Calculations on atomic I adsorbed on Mo/Si-terminated tetragonal MoSi2(110) with rev-vdW-DF2 (remark: this method missed its lab check on binding energies) yield an adsorption Gibbs free energy ΔG$_{ads}$(T, p) at T = 200 °C and p = 10 Pa, harmonic approximation of -1.90 eV, an adsorption Gibbs free energy ΔG$_{ads}$(T, p) at T = 300 °C and p = 10 Pa, harmonic approximation of -1.70 eV and an adsorption Gibbs free energy ΔG$_{ads}$(T, p) at T = 400 °C and p = 10 Pa, harmonic approximation of -1.50 eV.

With RPBE//r2SCAN+rVV10, we obtain for (2×1) Si(100) with H on every dimer atom, one each, plus 0.8 adsorbed HF per nm² (1.18 nm² supercell) (remark: a rebuilt layer, which a real surface needn't reach; r2SCAN+rVV10 missed its lab check on level shifts) a vacuum-level shift ΔE$_{vac}$ from the unmodified surface, with the slab-interior potential as reference of 0.14 eV.

With RPBE//r2SCAN+rVV10, we obtain for the reaction C2H5* → H* + C2H4(g) (β-hydride elimination; the group's β H atom goes to a surface Ge atom that is two bonds from its site) at the two atoms of one dimer (Ge-C2H5 and Ge-H) on clean Ge(001)-(2×1) apart from the reaction site (2.56 nm² supercell) (remark: not checked against measurements) an activation energy barrier (E$_a$) of 1.72 eV, an E$_a$,rev (from adsorbed products) of 0.41 eV and an overall kinetic barrier for reaction and desorption (largest cumulative climb between any state and a later one) of 1.72 eV.

Calculations on an O atom (neighbours Ga at 1.91 Å (which has 5 O), Zn at 1.99 Å (4 O), In at 2.01 Å (5 O)) in am-InGaZnO$_4$ (undefected host, quenched structure no. 2, broadening width 1 eV, energies corrected to reproduce the experimental peak in ZnO) with r2SCAN with half a core hole (remark: such values missed their lab check; a learned potential made the glass) yield an O K-edge XANES onset energy at σ = 0.25 Mb of 531.31 eV, a center of mass of the O K-edge XAS spectrum between 528 and 548 eV of 538.59 eV, an E$_{peak}$ (O K-edge XAS, peak 1 of 2) of 536.0 eV and an O K-edge absorption peak energy (2nd of 2 peaks) of 542.8 eV.

Calculations on gaseous MoCp⁺ (triplet, cation of: (cyclopentadienyl)molybdenum) with B2GP-PLYP-D3(BJ)//ωB97X-D3(BJ) yield a ΔE$_{elec}$ (quintet − triplet) of 0.29 eV.

Calculations on W(CO)$_6$ adsorption on AlN(0001) covered by NH$_2$ on 0.75 and NH$_3$ on 0.25 of the top Al atoms (undissociated, 1.00 molecules/nm²) with HSE06-D3//r2SCAN+rVV10 (remark: not checked against measurements; the slab has an unscreened polarization field) yield an adsorption energy (negative if bound) of -0.52 eV.

Calculations on InPd$_5$Se [P4/mmm, no. 123] (r2SCAN lattice parameters and atomic positions) with r2SCAN with spin–orbit coupling + Boltzmann transport with a constant mean free path (remark: not checked against measurements) yield a Δρ$_⊥$/ρ$_0$ (orbital, averaged over three axes, Bλ = 100 T·nm) of 1.4 %, a Δρ$_⊥$/ρ$_0$ (orbital, averaged over three axes, Bλ = 1000 T·nm) of 39 %, a longitudinal orbital MR ratio [ρ(B) − ρ(0)]/ρ(0) at Bℓ = 100 T nm, three-axis mean of 0.74 % and a longitudinal orbital MR ratio [ρ(B) − ρ(0)]/ρ(0) at Bℓ = 1000 T nm, three-axis mean of 16 %.

With PBEsol on rescaled r2SCAN geometries, we obtain for a suspended (100)-oriented film, 0.69 nm in thickness, of tantalum arsenide [I4$_1$md, no. 109] (4 monolayers, 300 K, transport along [010]) (remark: not checked against measurements; very sensitive to the Fermi level) a ballistic Landauer conductance per width of 2.17 G₀/nm, an area-specific ballistic conductance G$_{bal}$/A of 0.245 ×10¹⁵ S/m², a specific ballistic conductance (G/A) divided by its bulk value of 6.05 and an electrical conductivity normalized to the bulk value for the same constant relaxation time of 2.79.

With harmonic transition-state theory on RPBE//rev-vdW-DF2, we obtain for dissociation of adsorbed SiI$_3$OC(CH$_3$)(CHC(CH$_3$)(O)) into adsorbed acetylacetonate (acac) and adsorbed SiI$_3$ on the Co/Si-terminated (100) surface of CoSi (acac: acetylacetonate) (remark: a lower, chelated state may have been missed; only an estimate, as no saddle converged; further bonds break past the saddle) a 200 °C forward rate constant, log10(k/s⁻¹) of 8.9, a 300 °C forward rate constant, log10(k/s⁻¹) of 9.8 and a 400 °C forward rate constant, log10(k/s⁻¹) of 10.5.

With RPBE on rescaled r2SCAN geometries, we obtain for a suspended (100)-oriented film, 0.63 nm in thickness, of molybdenum [Im$\bar{3}$m, no. 229] (thickness: 4 atomic layers, top-side adsorbate: ordered N at 10.1 atoms/nm², temperature: 300 K, transport direction: [011]) (remark: not checked against measurements; functionals differ widely on its moments) a Sharvin conductance per width G$_{Sh}$/W at a Fermi-level offset of -0.2 eV of 7.95 G₀/nm, a Sharvin conductance per width G$_{Sh}$/W at a Fermi-level offset of -0.1 eV of 9.43 G₀/nm, a Sharvin conductance per width G$_{Sh}$/W at a Fermi-level offset of +0.1 eV of 10.2 G₀/nm and a Sharvin conductance per width G$_{Sh}$/W at a Fermi-level offset of +0.2 eV of 10.4 G₀/nm.

With HSE06 ΔSCF on r2SCAN+rVV10 geometries, we obtain for a Br atom (bonded to Hf; one of 4 alike) of intact adsorbed HfBr4 on dried a-SiO$_2$ with strained, exposed Si atoms and 1.4 free OH groups per nm² (adsorbed at a surface density of 0.69 × 10¹⁴ per cm²) (remark: not checked against measurements; one small patch, and a learned potential made the glass; the surface is metastable, as it has a lower form; at best metastable, as a reacted form is lower) a Br 3d5/2 CLS vs. Hf-bonded Br in gas-phase HfBr$_4$ of -1.06 eV.

With rev-vdW-DF2, we obtain for Mg in place of one Si atom 3.1 Å below the Ni-terminated δ-Ni2Si(100) surface (axes b < a < c) (remark: this method missed its lab check on pure metals; the clean slab may be magnetic) a formation energy of substitutional Mg on the Si site (referenced to the elemental solids) of 1.52 eV.